First-principles data

AlB2-type NbB2, [0001] axis strained uniaxially by -1%
functional: SevenNet-l3i5 (machine-learned potential)
V/N: 9 Å^3/atom